{"formula": "Br-passivated 2×1 Si(100) surface with each dimer atom capped by a single Br", "case": "one impact of a neutral 25 eV Ar atom, incident along the normal, aimed at a point 0.1 Å from the highest Si atom, on a line that passes 0.77 Å from Br 2.1 Å above the top and 0.10 Å from Si at the top, slab at 0 K, depths below the host's highest atom, negative above it", "xc": "r²SCAN molecular dynamics", "remark": "one trajectory, not a mean", "E_kin,proj(t = 1.2 fs) [eV]": 25.02, "E_kin,proj(t = 7.1 fs) [eV]": 24.97, "E_kin,proj(t = 13 fs) [eV]": 24.28, "E_kin,proj(t = 19.2 fs) [eV]": 19.84, "E_kin,proj(t = 26.9 fs) [eV]": 6.71, "E_kin,proj(t = 28.7 fs) [eV]": 5.54}
{"formula": "3C-SiC", "sg": "F4̄3m, No. 216", "case": "Ni on the Si site, spin-polarized, total moment 1 μB at charge state +1 and 2 μB at charge state 0", "xc": "hybrid DFT (HSE06)", "remark": "from an extrapolated curve; such barriers missed their lab check, and real ones can be far lower", "classical barrier for electron capture at charge state +1 (configuration-coordinate diagram) [eV]": 1.68, "E_b,p (classical, CC diagram, q = 0 before capture) [eV]": 0.07}
{"formula": "gaseous Fe(dmbd)⁻", "case": "sextet, anion of: (2,3-dimethylbutadiene)iron", "xc": "ωB97M-V//ωB97X-D3(BJ)", "remark": "the quartet is spin-contaminated, so the true gap may differ much; a ground state's spin is unsure; the ion may have a lower form", "change in electronic energy from sextet to quartet [eV]": -0.08}
{"formula": "wurtzite AlN co-doped with Li (8.33% of cation sites) and Ti (16.7% of cation sites)", "case": "single-domain, fully relaxed Al₃₆Ti₈Li₄N₄₈ supercell, one special quasi-random structure", "xc": "r²SCAN+rVV10", "remark": "not checked against measurements", "piezoelectric coefficient e33 [C/m2]": 1.98, "piezoelectric coefficient e31 [C/m2]": -0.53, "piezoelectric coefficient e15 [C/m2]": -0.22, "e31,f piezoelectric coefficient of a substrate-clamped film [C/m2]": -1.42}
{"formula": "bare tetragonal SrTiO3(001), SrO-ended", "case": "etch step *OH + *OH → *O + H2O(g) (H2O forming from OH and a neighbouring OH; once the site has reacted with 2 HF), 1.21 nm² cell", "xc": "ωB97M-V//r²SCAN+rVV10", "remark": "not checked against measurements; other bonds change too; the initial surface may have a lower form", "reaction energy to separated products at the most favorable site found [eV]": 1.80}
{"formula": "peroxo species hosting self-trapped holes (charge state +2) in amorphous In-Ga-Zn-O (cation composition 1:3:6)", "xc": "hybrid DFT (HSE06)", "remark": "a learned potential made the glass; not checked against measurements, and a related check on crystals missed", "σ[ε(+2/0)] across sites at the VBM [eV]": 0.22, "σ[ε(+2/0) − E_v] across sites at the VBM [eV]": 0.27}
{"formula": "β-Si3N4(0001) with 6.0 NH2 and 6.0 NH per nm²", "case": "etch step (*N)2(*NH)Si(OH) + HCOOH(g) → (*N)(*NH)Si(OCHO)(OH) + *NH (HCOOH breaking the Si-N back bond (to *N)), 1.50 nm² cell", "xc": "HSE06-D3(BJ)//r²SCAN+rVV10", "remark": "r2SCAN+rVV10 missed its lab check on barriers; a higher saddle may lie on the way", "barrier height ΔE‡ above the adsorbed pre-reaction complex [eV]": 1.92, "transition state energy E_TS referenced to the free reactants [eV]": 1.24, "back-reaction barrier from an intermediate [eV]": 0.18, "overall forward barrier (maximum energy rise between any two states in reaction order) [eV]": 1.92}
{"formula": "Ga dangling bond with two Sb and one O back-bond near the Al₂O₃/Ga-terminated GaSb(001) interface", "case": "d = 0.0 Å into GaSb, measured from interface 1 (Al₂O₃ on the upper, cation-terminated (001) face of GaSb)", "xc": "HISS", "remark": "one site in one model; shallow levels aren't counted", "stable charge state at the VBM of GaSb [e]": 1, "favored charge state under n-type-limit conditions, E_F = E_C of GaSb [e]": -1}
{"formula": "(111) surface of germanium with every outermost atom terminated by a single hydrogen atom", "case": "etch step (*Ge)3GeF + HCl(g) → (*Ge)2GeClF + *GeH (HCl breaking the Ge-Ge back bond), 1.25 nm² slab model", "xc": "rev-vdW-DF2//r²SCAN+rVV10", "remark": "not checked against measurements", "pre-reaction adsorption energy (negative = favorable) [eV]": -0.31, "reaction energy from separated reactants to product [eV]": 0.20}
{"formula": "GeH₄ adsorbed at the fluorinated (101̄0) face of wurtzite ZnO, 11.9 F per square nanometre", "case": "molecularly adsorbed at 0.75 per nm²", "xc": "rev-vdW-DF2//r²SCAN+rVV10", "remark": "not checked against measurements; the surface is metastable, as it has a lower form", "adsorption energy E_ads (negative = exothermic) [eV]": -0.24}
{"formula": "Ir(CH2CHCHCH2)Cp adsorbed on Ir(211)", "xc": "rev-vdW-DF2", "remark": "this method missed its lab check", "formation energy (against Ir(CH2CHCHCH2)Cp(g)) [eV]": -4.46, "formation energy w.r.t. Ir(s) + CH₄(g) + H₂(g) [eV]": 6.94}
{"formula": "ZnGaInO₄", "sg": "P2/m, No. 10", "case": "O self-interstitial complexed with Al on the Zn site, Ga and Zn ordered in rows, charge 0, spin 1/2, about C1 symmetry, nucleus: In with 6 O at 2.16 to 2.23 Å, 3.44 Å from the atom with the most spin", "xc": "hybrid DFT (HSE06)", "remark": "this charge is never the stable one; the isotropic part lacks core polarization", "principal ¹¹⁵In hyperfine coupling constant of smallest magnitude [MHz]": 2.33, "intermediate-magnitude principal value of the ¹¹⁵In hyperfine tensor [MHz]": 2.45, "¹¹⁵In hyperfine A-tensor eigenvalue with the largest absolute value [MHz]": 3.46}
{"formula": "(1̄11) surface of monoclinic HfO₂, bare at first, then loaded with 10.7 HBr per nm²", "case": "A = 1.31 nm² per surface cell", "xc": "r²SCAN+rVV10", "remark": "a rebuilt layer, which a real surface needn't reach", "Q_Bader (mean, before modification) of surface Hf that ends up bonded to 1 added Br [e]": 2.69, "post-modification mean Bader charge of surface Hf bound to 1 added Br [e]": 2.67, "mean interatomic distance, prior to modification, along the Hf–O back bonds that stay intact, for surface Hf binding 1 added Br [angstrom]": 2.153, "mean bond distance from surface Hf carrying 1 added Br to its back-bonded O neighbours, intact bonds, after modification [angstrom]": 2.125}
{"formula": "dissociation of adsorbed HF into adsorbed F and H on Si-terminated TaSi₂(101̄2)", "xc": "r²SCAN+rVV10//rev-vdW-DF2", "remark": "not checked against measurements", "ΔE_r (each adsorbed species calculated separately) [eV]": -1.49}
{"formula": "wurtzite-type AlN with lutetium substituted on 33.3% of the cation sites", "case": "(0001) epitaxial film, +2% biaxial strain, alloy modeled by one Al₃₂Lu₁₆N₄₈ SQS", "xc": "r²SCAN+rVV10", "mean Al charge state from Bader partitioning, positive for electron loss [e]": 2.48, "mean Lu charge state from Bader partitioning, positive for electron loss [e]": 1.93, "mean N charge state from Bader partitioning, positive for electron loss [e]": -2.30}
{"formula": "gas-phase dissociative ionization e⁻ + SnMe(OMe) → Sn(OMe) + CH3⁺ + 2 e⁻", "xc": "PBE0-D3(BJ)//ωB97X-D3(BJ)", "remark": "not checked against measurements", "0 K thermochemical threshold energy [eV]": 12.41}
{"formula": "the reaction Al(Cp)* → Al* + (Cp)* on Al-terminated Al3Ti(110)", "xc": "rev-vdW-DF2", "Al-C bond length in the transition state (breaking bond) [angstrom]": 2.56, "magnitude of the imaginary frequency at the transition state in the rigid-slab approximation [cm^-1]": 63, "net atomic Bader charges summed over the adsorbate in the transition state [e]": -0.64, "zero-point vibrational energy correction to the forward reaction barrier [eV]": -0.05}
{"formula": "a-In–Ga–Zn–O with cation ratio In:Ga:Zn = 2:1:3", "case": "O atom (bonded to 2 In and 2 Zn at 1.98 to 2.16 Å), no defects, quench #1", "xc": "LAK on r²SCAN geometries", "remark": "such values missed their lab check; a learned potential made the glass", "electric quadrupole coupling constant C_Q of the O-17 nucleus [MHz]": 1.77}
{"formula": "bare Ru(0001)", "case": "reaction Mo(C6H6)2 → C12H11Mo* + H* (by C-H scission), 1.01 nm² cell", "xc": "RPBE//r²SCAN+rVV10", "remark": "r2SCAN+rVV10 missed its lab check on barriers; crowded by its periodic images; the adsorbed molecule has a nearly broken bond", "barrier height measured from the adsorbed state [eV]": 1.11}
{"formula": "O-deficient, Lu-doped monoclinic HfO₂ (P21/c), 18.8% of cation sites holding Lu and 4.69% of O sites empty for charge neutrality", "case": "stress-free, Hf₂₆Lu₆O₆₁ SQS supercell, one configuration", "xc": "HSE06 on r²SCAN+rVV10 geometries", "remark": "not checked against measurements; the polar phase is strongly distorted; a more distorted form of the stress-free polar phase is lower", "shift of the highest occupied level from its position in the polar Pca2_1 phase, using anion alignment [eV]": 0.01, "anion-aligned conduction band edge, with the polar Pca21 phase's conduction band edge as zero [eV]": -0.41}
{"formula": "wurtzite-type AlN with boron substituted on 8.33% of the cation sites", "case": "(0001) epitaxial film, biaxial strain of +3%, alloy modelled by one Al₄₄B₄N₄₈ SQS, spatially uniform P reversal passing through hexagonal BN-like layers", "xc": "r²SCAN+rVV10", "remark": "not checked against measurements", "ferroelectric switching energy barrier [meV per formula unit]": 233.6, "end-point energy difference of the switching path (final minus initial) at fixed dopant arrangement [meV per formula unit]": 0.0}
{"formula": "clean W(110)", "case": "(cyclopentadienyl)tris(dimethylamido)hafnium adsorbed on a full inhibitor layer of ethanethiol (bound by EtSH → C2H5S* + ½ H2; 6.1 per nm²), less one molecule per cell,, slab cell with a surface area of 1.48 nm²", "xc": "optB88-vdW//r²SCAN+rVV10", "remark": "not checked against measurements", "molecular E_ads, negative for exothermic adsorption [eV]": -0.59}
{"formula": "gaseous CuF(dmap)", "case": "name: (1-dimethylamino-2-propoxo)fluorocopper", "xc": "ωB97M-V//ωB97X-D3(BJ)", "remark": "not checked against measurements; a ground state's spin is unsure; the ion is at best metastable", "adiabatic ionization energy [eV]": 8.61}
{"formula": "amorphous In-Zn oxide (In:Zn = 1:1)", "case": "O atom (bonded to 2 In and 2 Zn at 1.97 to 2.19 Å), defect-free, quenched sample 1", "xc": "HSE06 on r²SCAN geometries", "remark": "such values missed their lab check; a learned potential made the glass", "electric quadrupole coupling constant C_Q of the O-17 nucleus [MHz]": -1.18}
{"formula": "gas-phase reaction SnF4(PMe3) → SnF4 + PMe3", "xc": "a collision-limit estimate on ωB97M-V//PBE0-D3(BJ)", "remark": "not checked against measurements", "log10 of an upper bound on the high-pressure rate constant in s⁻¹ at 200 °C": 3.5, "log10 of an upper bound on the high-pressure rate constant in s⁻¹ at 300 °C": 6.1, "log10 of an upper bound on the high-pressure rate constant in s⁻¹ at 400 °C": 7.9}
{"formula": "gaseous MoO⁻", "case": "quartet, anion of: molybdenum monoxide", "xc": "ωB97M-V//ωB97X-D3(BJ)", "remark": "the doublet is spin-contaminated, so the true gap may differ much; a ground state's spin is unsure", "doublet-state electronic energy with respect to the quartet state [eV]": 0.27}
{"formula": "antipolar orthorhombic (Pbca) ZrO2 with Ba on 3.12% of the cation sites and compensating vacancies on 1.56% of the O sites", "case": "clamped to the polar phase's (001) plane at +3% biaxial strain, in its own lowest orientation, one quasi-random Zr31BaO63 cell", "xc": "DFT (PBEsol)", "remark": "not checked against measurements", "short lattice constant of the pseudocubic cell [angstrom]": 4.913, "b_pc (a_pc ≤ b_pc ≤ c_pc) [angstrom]": 5.204, "long-axis lattice parameter of the pseudocubic cell [angstrom]": 5.434}
{"formula": "gaseous MnI", "case": "name: manganese monoiodide", "xc": "binary-encounter-Bethe (BEB) theory on Hartree-Fock orbitals with an ωB97M-V threshold", "remark": "not checked against measurements; Hartree-Fock's electronic state may differ from DFT's", "⟨σ_ion v⟩ for Maxwellian electrons at kT_e = 2 eV [m³/s]": 1e-15, "⟨σ_ion v⟩ for Maxwellian electrons at kT_e = 3 eV [m³/s]": 5.7e-15, "⟨σ_ion v⟩ for Maxwellian electrons at kT_e = 5 eV [m³/s]": 2.6e-14, "⟨σ_ion v⟩ for Maxwellian electrons at kT_e = 10 eV [m³/s]": 9.8e-14}
{"formula": "NiAl", "sg": "Pm-3m", "case": "step along [011] on the Al-ended (100) surface, unreconstructed, one layer high, from the vicinal (2 -1 1) surface with terraces 4.0 Å wide, second lowest-energy edge termination in PBEsol at midway chemical potentials, whose least coordinated atom is Ni with 8 neighbours, with 1 fewer Al atom per period than the crystal and its terraces would have", "xc": "LDA on rescaled PBEsol geometries", "remark": "such dipoles came out smaller than the few measured ones", "electric dipole moment of one repeat length of step (positive for work function change ΔΦ < 0) [D]": -0.243}
{"formula": "the gas-phase dissociation SnCpCl3 → SnCl3 + Cp", "xc": "PBE0-D3(BJ)//ωB97X-D3(BJ)", "remark": "not checked against measurements", "dissociation energy at 0 K [eV]": 2.13}
{"formula": "B₂H₆ adsorbed on α-cristobalite SiO₂(101) with 2.4 × 10¹⁴ OSiMe3 and 2.4 × 10¹⁴ OH per cm²", "case": "molecularly adsorbed at 0.61 per nm²", "xc": "ωB97M-V//r²SCAN+rVV10", "remark": "not checked against measurements; one of several forms of this termination", "adsorption energy E_ads (negative = exothermic) [eV]": -0.38}
{"formula": "hydroxylated m-ZrO₂(1̄11), bridging OH coverage 4.5 nm⁻²", "case": "reaction O-H* + HfCl4 → O-HfCl3* + HCl at a full inhibitor layer of butanethiol (bound by BuSH + OH* → C4H9S* + H2O; 3.0 per nm²), slab cell with a surface area of 1.33 nm²", "xc": "rev-vdW-DF2//r²SCAN+rVV10", "remark": "not checked against measurements", "reaction energy from the separated reactants to the separated products [eV]": -0.77}